LDA run on Ti2Ru4Ni2Al3Si [I4mm] finished: density of electronic states g(E) within roughly 0.4 eV on either side of the Fermi level = 0.386 states/eV per atom